| Compound | Symmetry | System | Method | Remark | Lowest zone-center optical phonon frequency (negative if imaginary) [cm^-1] |
|---|---|---|---|---|---|
| Mo3Ru2W3 | P-4m2 | - | GGA-PBEsol | - | 92.58 |
| AlIn3S6 | Cm | applied [100]–[010] shear of +2.4% | HSE06+D3(BJ) | doubtful: the cells may differ in a second way, such as a distortion that only some of them made, so their differences needn't come from the stated change | 24.11 |